formula  space group  system  functional  phonon-limited electrical resistivity at 77 K from the Ziman formula [uOhm cm]
In2BiTe  P4/mmm  spin-orbit: if heavy  the Boltzmann equation for a metal (r2SCAN, scaled by Ziman's formula, with PBEsol's spin-orbit correction)  7.54
tetragonal TaNbGeSi3  P4mm, no. 99  spin-orbit: if heavy  the Boltzmann equation for a metal (r2SCAN, scaled by Ziman's formula, with PBEsol's spin-orbit correction)  1.16
cubic Ta3Os  Pm-3n, no. 223  spin-orbit: if heavy  the Boltzmann equation for a metal (r2SCAN, scaled by Ziman's formula, with PBEsol's spin-orbit correction)  4.09
TaGeSi  I4mm  spin-orbit: if heavy  the Boltzmann equation for a metal (r2SCAN, scaled by Ziman's formula, with PBEsol's spin-orbit correction)  1.21
tetragonal YSbSe  P4/nmm, no. 129  spin-orbit: if heavy  the Boltzmann equation for a metal (r2SCAN, scaled by Ziman's formula, with PBEsol's spin-orbit correction)  3.58
hexagonal ScHf2N3  P63mc, no. 186  spin-orbit: if heavy  the Boltzmann equation for a metal (r2SCAN, scaled by Ziman's formula, with PBEsol's spin-orbit correction)  2.05
rhombohedral ScHfN2  R-3m, no. 166  spin-orbit: if heavy  the Boltzmann equation for a metal (r2SCAN, scaled by Ziman's formula, with PBEsol's spin-orbit correction)  0.76